DFT results

Formula & Symmetry & Method & Result \\
\hline
TiVC2 & R-3m, No. 166 & r²SCAN & states at the Fermi level 0.40 per eV per atom \\
MgAgAu2 & I4/mmm, No. 139 & r²SCAN & wavelength (dip in reflectance) 570 nm; reflectance (dip in reflectance) 73 % \\
HfTeO5 & C2/c & r2SCAN shifted to the HSE06 gap & refractive index at long wavelengths 1.95; electronic permittivity 3.80; refractive index at 589 nm 1.98; birefringence at long wavelengths 0.121; birefringence at 589 nm 0.132; Abbe number 42 \\
Ca2PdSi & R3m & r2SCAN+rVV10 & states at the Fermi level per eV per atom of its element (Ca 3d) 0.38; states at the Fermi level per eV per atom of its element (Pd 4d) 0.21; states at the Fermi level per eV per atom of its element (Si 3p) 0.72 \\
AgMgTe2 & Amm2, No. 38 & r2SCAN+rVV10 & volume 26 Å³ per atom \\
K4SiSe4 & P42/nmc & r2SCAN+rVV10 & electron mass (in the ab plane) 0.34 m_e; electron mass (along c) 0.46 m_e \\
ScMg4Ag5 & P4/mmm, No. 123 & r²SCAN & width of hyperbolic range 0.00 eV; mean interband ε2 from 800 to 2500 nm 29 \\
Sc2Mn2Fe15 & R-3m, No. 166 & r²SCAN & resistivity times mean free path along worst axis 19.9 ×10⁻¹⁶ Ω m²; spin polarisation of current 71 % \\
Rb2BiPuO6 & Fm-3m & r²SCAN & sizes of spin moments (with spin-orbit coupling, Pu) 1.19 μB \\
SrPt2Zn9 & I41/amd, No. 141 & r²SCAN & plasma frequency 3.51 eV; rms Fermi velocity 3.72 ×10⁵ m/s; resistivity times mean free path 17.3 ×10⁻¹⁶ Ω m²; lowest plasma frequency 3.43 eV; highest plasma frequency 3.68 eV; resistivity times mean free path along best axis 15.7 ×10⁻¹⁶ Ω m² \\
Hf2ZrTiN & P4/mmm & r²SCAN & unscreened plasma energy of free electrons 4.27 eV; least unscreened plasma energy over polarisations 3.73 eV; lowest plasmon 9.70 eV; sunlight absorbed by an opaque piece 43 %; daylight through a 10 nm film 24 %; width of hyperbolic range 0.00 eV \\
GdIrCu & Imma & r²SCAN & energy of formation -0.6 eV per atom \\
Mg5Pd4In4 & I4/m, No. 87 & r²SCAN & reflectance (450 nm) 68 %; reflectance (550 nm) 62 %; reflectance (633 nm) 71 %; reflectance (650 nm) 72 % \\
Ca2YSnN & P4/mmm, No. 123 & r²SCAN & energy of formation -1.2 eV per atom \\
antiperovskite Mn3ZnN & Pm-3m & r²SCAN & field gradient Vzz (Mn) -6.51 ×10²¹ V/m²; field gradient's asymmetry (Mn) 0.01; quadrupole coupling size (Mn) 51.9 MHz; highest NQR line (Mn) 15.6 MHz; field gradient Vzz (Zn) 0.30 ×10²¹ V/m²; field gradient's asymmetry (Zn) 0.00 \\
Ti3TaC4 & Pm-3m, No. 221 & r²SCAN & interband ε2 (0.5 eV) 10; interband ε2 (0.75 eV) 7.3; interband ε2 (1 eV) 7.5; interband ε2 (1.25 eV) 7.8; interband ε2 (1.5 eV) 8.3; interband ε2 (2 eV) 12 \\